crystal	space group	case	method	remark	quadrupole coupling eQVzz/h of ⁹¹Zr [MHz]	net spin on the atom (in its Voronoi cell) [electrons]
monoclinic zirconium oxide	P2<sub>1</sub>/c, #14	V<sub>Zr</sub>, charge -1, spin 1/2, about C1 symmetry, nucleus: Zr with 7 O at 2.06 to 2.28 Å, 5.8 Å from the atom with the most spin	r2SCAN on HSE06 geometries	the state is in doubt	-25.9	0.000